When ZrTiMo2Si4 [Pmm2] (+2% axial strain in the [001] direction) is calculated with r2SCAN, the longest distance from Mo to its first shell of neighbours is 2.589 Å and the mean transverse strain is -0.550 %.